DFT results

| crystal | system | functional | remark | result |
|---|---|---|---|---|
| bare copper(111) | reaction Ru(EtCp)2 → C14H17Ru* + H* (by C-H scission; Ru(EtCp)2 = bis(ethylcyclopentadienyl)ruthenium) at a full inhibitor layer of butylphosphonic acid (bound by BuPO3H2 → PC4H10O3* + ½ H2; 5.4 per nm²), less one molecule per cell,, 1.48 nm² surface unit cell, gas-phase pressure of 10 Pa | transition-state theory on optB88-vdW//r²SCAN+rVV10 | not checked against measurements; an unconfirmed saddle; assumes that the H is carried off; the inhibitors move aside, over an unknown barrier; the reference layer relaxed to a lower form; with estimated vibrations | log10 of the net rate per site in s⁻¹ at 150 °C, ignoring competing reactions -24.6; log10 of the net rate per site in s⁻¹ at 250 °C, ignoring competing reactions -20.0; log10 of the net rate per site in s⁻¹ at 350 °C, ignoring competing reactions -16.9 |
| bare, unpassivated NiSi(010) (space group No. 62, Pnma setting, b shortest) | surface Ni atom (bonded to 6 Si; 1.4 Å below the surface's top heavy atom; one of 4 alike) | r²SCAN ΔSCF on r²SCAN+rVV10 geometries | its lab check passed, but had no case like this; the thin slab distorts; the surface is metastable, as it has a lower form; its calibration, in a metal, may not carry over | EB(Ni 2p3/2) (EF = 0, calibrated to one experimental line) 853.49 eV |
| transfer of one hydrogen atom from N2H4* to the surface, leaving NH2NH*, on Ru(0001) initially covered with 1.3 Cp rings/nm² | periodic surface cell of 1.59 square nanometres | optB88-vdW//rev-vdW-DF2 | the same calculation in rev-vdW-DF2 missed its lab check on clean surfaces' barriers; the clean surface's cell may differ in width | change in apparent activation energy relative to the clean surface, both measured from the gas phase 0.32 eV |
| free-standing (112) slab of tetragonal (P42/nmc) HfO2 with 4 cation layers | indices in the a, b, c = 3.6, 3.6, 5.2 Å setting, adsorbate-free | r²SCAN+rVV10 | this method missed its lab check; the film left that phase as it relaxed, and what it became depends on the search | Δd_1,2/d_bulk (cation layers counted from the surface, average of both surfaces) -35.7 %; Δd_2,3/d_bulk (cation layers counted from the surface, average of both surfaces) 42.0 % |
| aqueous cleavage of the Sc-N bond of Sc(OH)2(H2O)-NHSc(OH)2(H2O) (a cluster model of ScN) by H2O2 (keeping its O-O bond) | with 3 extra explicit water molecules and 1 M etchant, route where the new group first attaches to the metal | ωB97M-V/C-PCM//B3LYP-D4 | this method missed its lab check; includes the metal's uptake of water; the metal may hold too few waters; forms with a further bridge, which can be much lower, were left out | Gibbs free energy of the product complex relative to the separated reactants at 25 °C -114.6 kJ mol⁻¹ |
| Si-doped monoclinic HfO2 (P21/c) with 6.25% of cation sites substituted | -3% biaxial strain relative to the polar phase's (111) plane, lowest-energy orientation for this phase, one Hf30Si2O64 SQS cell | r²SCAN+rVV10 | not checked against measurements; the monoclinic phase is strongly distorted | min(apc, bpc, cpc) 4.980 angstrom; intermediate pseudocubic lattice constant 5.110 angstrom; longest pseudocubic lattice parameter 5.322 angstrom |
| F-atom loss on electron ionization of gaseous PO2F (products: PO2⁺ + F + 2 e⁻) | - | CCSD(T)//ωB97X-D3(BJ) | not checked against measurements | thermochemical onset at 0 K 15.84 eV |
| gas-phase dissociation InMe2(OMe) → InMe(OMe) + CH3 | - | B2GP-PLYP-D3(BJ)//ωB97X-D3(BJ) | not checked against measurements | energy required to break the bond at T = 0 K 2.55 eV |